DFT results

| crystal | symmetry | system | functional | E$_{vac}$ − E$_{F}$ [eV] |
|---|---|---|---|---|
| (010)-oriented Mo$_{3}$Ta$_{3}$W$_{2}$ surface | Immm, #71 | thickness t = 6.7 Å | r2SCAN+SOC | 4.76 |